1. Ti2W2N3 (I4/mmm): GGA-PBEsol density of states within about 0.2 eV of the Fermi level 0.347 states/eV per atom
2. PdNi2InSb (P3m1, No. 156): HSE density of states within about 0.2 eV of the Fermi level 0.380 states/eV per atom, shear modulus (Hill average) 44.31 GPa, Young's modulus (Hill average) 119.6 GPa, elastic constant C11 201.0 GPa, elastic constant C12 137.6 GPa, elastic constant C13 78.80 GPa